Computed values

DFT-r2SCAN predicts that the (11-20) surface of FeCo3 (R-3m) (4.9 Å film) has a surface energy per unit area of 2.6 J/m2.